Calculated properties

TlCuPO4 [C2/c] / HSE06 / largest absolute integrated magnetization in any Cu atomic sphere 0.75 μ_B
K3Mn(CO3)(PO4) [P21/m] / HSE06 / largest absolute integrated magnetization in any Mn atomic sphere 4.20 μ_B
chromium tantalate [C2/m] / HSE06 / largest absolute integrated magnetization in any Cr atomic sphere 2.40 μ_B
Rb2NbI6 [C2/m] / HSE06 / largest absolute integrated magnetization in any Nb atomic sphere 0.78 μ_B
vanadyl difluoride [Cc] / HSE06 / largest absolute integrated magnetization in any V atomic sphere 0.74 μ_B / largest absolute integrated magnetization in any O atomic sphere 0.12 μ_B
manganese(III) metaphosphate [P-1] / HSE06 / largest absolute integrated magnetization in any Mn atomic sphere 3.29 μ_B
Mg2Mn2Ta2O9 [P-3c1] / HSE06 / largest absolute integrated magnetization in any Mn atomic sphere 4.21 μ_B
Rb4NaF6 [R-3c] / HSE06 / largest absolute integrated magnetization in any F atomic sphere 0.17 μ_B
Ca2AlTiO6 [P21/c] / HSE06 / largest absolute integrated magnetization in any O atomic sphere 0.18 μ_B
TlNb3VCl11 [Pnma] / HSE06 / largest absolute integrated magnetization in any V atomic sphere 2.46 μ_B / largest absolute integrated magnetization in any Nb atomic sphere 0.21 μ_B
C12H19CuN5O2S [P-1] / HSE06 / largest absolute integrated magnetization in any Cu atomic sphere 0.65 μ_B
Ni2Rh3O8 [C2/m] / HSE06 / largest absolute integrated magnetization in any Ni atomic sphere 1.67 μ_B / largest absolute integrated magnetization in any Rh atomic sphere 0.55 μ_B / largest absolute integrated magnetization in any O atomic sphere 0.45 μ_B
NiClF3 [P1] / HSE06 / largest absolute integrated magnetization in any Ni atomic sphere 1.66 μ_B / largest absolute integrated magnetization in any Cl atomic sphere 0.28 μ_B / largest absolute integrated magnetization in any F atomic sphere 0.16 μ_B
La4V5Si4O22 [P-1] / HSE06 / largest absolute integrated magnetization in any V atomic sphere 1.54 μ_B
Ca2HfVO6 [P2_1/c] / HSE06 / largest absolute integrated magnetization in any V atomic sphere 0.79 μ_B
Mg30FeNbO32 [P4/mmm] / HSE06 / largest absolute integrated magnetization in any Fe atomic sphere 3.46 μ_B / largest absolute integrated magnetization in any Nb atomic sphere 1.44 μ_B
CoFe3Sb2(PO4)6 [R3] / HSE06 / largest absolute integrated magnetization in any Fe atomic sphere 4.14 μ_B / largest absolute integrated magnetization in any Co atomic sphere 3.04 μ_B / largest absolute integrated magnetization in any O atomic sphere 0.14 μ_B
MnNBr3 [C2/m] / HSE06 / largest absolute integrated magnetization in any Mn atomic sphere 3.92 μ_B
K4ReO5 [I4] / HSE06 / largest absolute integrated magnetization in any Re atomic sphere 0.37 μ_B
Na2SrInF8 [Pmmm] / HSE06 / largest absolute integrated magnetization in any F atomic sphere 0.26 μ_B
MnSnF6 [Fm-3m] / HSE06 / largest absolute integrated magnetization in any Mn atomic sphere 4.28 μ_B
Ra2NiTaO6 [Fm-3m] / HSE06 / largest absolute integrated magnetization in any Ni atomic sphere 1.52 μ_B / largest absolute integrated magnetization in any O atomic sphere 0.10 μ_B
KSrMnCl5 [C2/c] / HSE06 / largest absolute integrated magnetization in any Mn atomic sphere 4.35 μ_B
TlAgMnBr6 [P312] / HSE06 / largest absolute integrated magnetization in any Mn atomic sphere 4.55 μ_B
Ag4MnCl7 [P1] / HSE06 / largest absolute integrated magnetization in any Mn atomic sphere 4.47 μ_B
ZnV4(PO4)6 [P-1] / HSE06 / largest absolute integrated magnetization in any V atomic sphere 0.80 μ_B
Y3Fe2Al3O12 [Ia-3d] / HSE06 / largest absolute integrated magnetization in any Fe atomic sphere 4.10 μ_B
Ni5SnTe2 [I4/mmm] / HSE06 / largest absolute integrated magnetization in any Ni atomic sphere 0.52 μ_B
perovskite CrPuO3 / HSE06 / largest absolute integrated magnetization in any Pu atomic sphere 4.43 μ_B / largest absolute integrated magnetization in any Cr atomic sphere 2.41 μ_B
Li3MoBr8 [P2] / HSE06 / largest absolute integrated magnetization in any Mo atomic sphere 1.30 μ_B / largest absolute integrated magnetization in any Br atomic sphere 0.33 μ_B
Ba7Ca2Mn3Cr2O20 [C2/m] / HSE06 / largest absolute integrated magnetization in any Mn atomic sphere 2.59 μ_B / largest absolute integrated magnetization in any Cr atomic sphere 0.76 μ_B
C12H12Cu3N8 [P-1] / HSE06 / largest absolute integrated magnetization in any Cu atomic sphere 0.70 μ_B